Mg2HgPAs (P3m1); LDA; c44: 27.88 GPa
In4Al2As5Sb (Cm); r²SCAN; lattice constant a: 22.19 Å; length of lattice vector b: 4.269 Å; c-axis length: 7.398 Å; calculated density: 5.075 g cm⁻³; ⟨dNN⟩: 2.562 Å; ∠(a, c) of the conventional cell: 109.5 °
LaMnFeGe2 (I-4m2), +4.5% uniaxial strain along [110], other dimensions held; GGA-PBEsol; net magnetization: 0.9 μB/atom
ordered Ba0.5Sr0.5ZrO3 (R3m); GGA-PBE; formation energy per atom: -3.3 eV per atom